Simulation summary

## 3C-silicon carbide, B–B complex (B_C–B_Si), 3C polytype, charge -1, spin 1/2, about C3v symmetry, nucleus: C with 4 Si at 1.88 to 1.90 Å, 6.09 Å from the atom with the most spin, mean of 3 alike
r2SCAN on HSE06 geometries results
remark: in a test radical the isotropic part was over 25% off the all-electron value
carbon-13 contact hyperfine coupling: 7.17 MHz
dipolar part of the ¹³C hyperfine interaction, (A∥ − A_iso)/2: 1.31 MHz